First-principles data

orthorhombic Y2Pt2Zn (Immm); r2SCAN; EFG tensor eigenvalue Vzz for Y -3.65 ×10²¹ V/m²; ηQ(Y) 0.94; EFG tensor eigenvalue Vzz for Zn 9.97 ×10²¹ V/m²; ηQ(Zn) 0.57; magnitude of the Zn quadrupole coupling constant 29.4 MHz; highest ν_NQR(Zn) 8.35 MHz
monoclinic Tl2(SH)Br (P2_1/m); r²SCAN+rVV10; EFG tensor eigenvalue Vzz for H 2.14 ×10²¹ V/m²; ηQ(H) 0.02; magnitude of the H quadrupole coupling constant 0.148 MHz; highest ν_NQR(H) 0.112 MHz; EFG tensor eigenvalue Vzz for S 15.0 ×10²¹ V/m²; ηQ(S) 0.09
trigonal Ac2H2SeS (P-3m1); r2SCAN; EFG tensor eigenvalue Vzz for Se 2.09 ×10²¹ V/m²; ηQ(Se) 0.00; EFG tensor eigenvalue Vzz for S 0.31 ×10²¹ V/m²; ηQ(S) 0.00; magnitude of the S quadrupole coupling constant 0.521 MHz; highest ν_NQR(S) 0.261 MHz
monoclinic BiTeSe (C2/m); r²SCAN+rVV10; EFG tensor eigenvalue Vzz for Bi -23.3 ×10²¹ V/m²; ηQ(Bi) 0.08; magnitude of the Bi quadrupole coupling constant 238 MHz; highest ν_NQR(Bi) 39.6 MHz; EFG tensor eigenvalue Vzz for Te 58.3 ×10²¹ V/m²; ηQ(Te) 0.01
cubic CuMn2S4 (Fd-3m); r2SCAN; EFG tensor eigenvalue Vzz for Cu 0.00 ×10²¹ V/m²; EFG tensor eigenvalue Vzz for Mn -0.13 ×10²¹ V/m²; ηQ(Mn) 0.00; magnitude of the Mn quadrupole coupling constant 1.00 MHz; highest ν_NQR(Mn) 0.301 MHz; EFG tensor eigenvalue Vzz for S 0.76 ×10²¹ V/m²
tetragonal Sr2PdAu4Sn3 (P-4m2); r2SCAN; EFG tensor eigenvalue Vzz for Sr 1.01 ×10²¹ V/m²; ηQ(Sr) 0.28; magnitude of the Sr quadrupole coupling constant 7.44 MHz; highest ν_NQR(Sr) 1.23 MHz; EFG tensor eigenvalue Vzz for Pd 2.31 ×10²¹ V/m²; ηQ(Pd) 0.00
tetragonal BaRu2B2 (I4/mmm); r2SCAN; EFG tensor eigenvalue Vzz for Ba -28.2 ×10²¹ V/m²; ηQ(Ba) 0.00; magnitude of the Ba quadrupole coupling constant 161 MHz; highest ν_NQR(Ba) 80.4 MHz; EFG tensor eigenvalue Vzz for Ru 16.7 ×10²¹ V/m²; ηQ(Ru) 0.00
monoclinic PbHf3O8 (P2); r2SCAN; EFG tensor eigenvalue Vzz for Pb 8.75 ×10²¹ V/m²; ηQ(Pb) 0.55
tetragonal Ca2IrInN (P4/mmm); r2SCAN; EFG tensor eigenvalue Vzz for Ca 3.11 ×10²¹ V/m²; ηQ(Ca) 0.82; magnitude of the Ca quadrupole coupling constant 3.07 MHz; highest ν_NQR(Ca) 0.610 MHz; EFG tensor eigenvalue Vzz for In -7.94 ×10²¹ V/m²; ηQ(In) 0.00
monoclinic RhSF (P2_1/c); r2SCAN; EFG tensor eigenvalue Vzz for F -11.8 ×10²¹ V/m²; ηQ(F) 0.10
hexagonal CaCo3Rh3As4 (P-6m2); r2SCAN; EFG tensor eigenvalue Vzz for Ca -0.38 ×10²¹ V/m²; ηQ(Ca) 0.58; magnitude of the Ca quadrupole coupling constant 0.377 MHz; highest ν_NQR(Ca) 0.078 MHz; EFG tensor eigenvalue Vzz for Co 1.76 ×10²¹ V/m²; ηQ(Co) 0.82
rhombohedral SrZnAsBr (R-3m); r²SCAN+rVV10; EFG tensor eigenvalue Vzz for Br 0.86 ×10²¹ V/m²; ηQ(Br) 0.00; magnitude of the Br quadrupole coupling constant 6.39 MHz; highest ν_NQR(Br) 3.20 MHz
monoclinic CrRh (C2/m); r2SCAN; EFG tensor eigenvalue Vzz for Cr 1.38 ×10²¹ V/m²; ηQ(Cr) 0.90; magnitude of the Cr quadrupole coupling constant 5.02 MHz; highest ν_NQR(Cr) 2.82 MHz; EFG tensor eigenvalue Vzz for Rh 3.04 ×10²¹ V/m²; ηQ(Rh) 0.75
orthorhombic Rb2LiVO4 (Cmc2_1); r2SCAN; EFG tensor eigenvalue Vzz for Li 0.156 ×10²¹ V/m²; ηQ(Li) 0.41; magnitude of the Li quadrupole coupling constant 0.151 MHz; highest ν_NQR(Li) 0.077 MHz; EFG tensor eigenvalue Vzz for V 2.55 ×10²¹ V/m²; ηQ(V) 0.32
rhombohedral Ba3Ag2Al7 (R-3m); r2SCAN; EFG tensor eigenvalue Vzz for Ag -5.85 ×10²¹ V/m²; ηQ(Ag) 0.00
KTiS2 (R-3m); r2SCAN; EFG tensor eigenvalue Vzz for K -3.42 ×10²¹ V/m²; ηQ(K) 0.00; magnitude of the K quadrupole coupling constant 4.98 MHz; highest ν_NQR(K) 2.49 MHz; EFG tensor eigenvalue Vzz for Ti -0.59 ×10²¹ V/m²; ηQ(Ti) 0.00